{"formula": "IrUSi3", "sg": "I4mm", "case": "neutral U vacancy defect (Vac(U)), supercell of 25 atoms", "xc": "HSE06 hybrid DFT", "DOS within ~0.4 eV of EF [states/eV per atom]": 0.281, "degree of spin polarisation around EF [%]": 12.94, "net μ_spin per cell [μ_B]": 8.995, "maximum atom-resolved spin moment [μ_B]": 2.044}